Simulation summary

Crystal	System	Functional	Remark	Electronic reaction energy [eV]	Reaction free energy with each gas at 1 bar (200 °C) [eV]	Reaction free energy with each gas at 1 bar (300 °C) [eV]	Reaction free energy with each gas at 1 bar (400 °C) [eV]
reaction Mo(CH2CHCH2)Cp(CO)2(g) + 5/2 N2H4(g) → Mo(s) + CH2CCH2(g) + 5 HCN(g) + 2 CO(g) + 11/2 H2(g)	-	optB88-vdW//rev-vdW-DF2	this method missed its lab check, putting depositions too far uphill	8.47	-0.18	-1.63	-3.08
the reaction Ru(acac)2(CO)2(g) → Ru(s) + 3 C2H2(g) + 6 CO(g) + 4 H2(g)	acac: acetylacetonate	rev-vdW-DF2	this method missed its lab check, putting depositions too far uphill	15.61	5.59	3.83	2.06
the reaction Rh(hfac)(CO)2(g) + 4 H2(g) → Rh(s) + 3/2 CF3CHO(g) + 5/2 CO(g) + 3/2 CH4(g) + 3/2 HF(g)	hfac: hexafluoroacetylacetonate	optB88-vdW//rev-vdW-DF2	this method missed its lab check, putting depositions too far uphill	0.02	-1.64	-2.06	-2.46
the reaction Ir(C2H4)2Cp(g) + 9/2 N2H4(g) → Ir(s) + 9 HCN(g) + 11 H2(g)	-	RPBE//rev-vdW-DF2	this method missed its lab check, putting depositions too far uphill	8.06	-4.46	-6.47	-8.50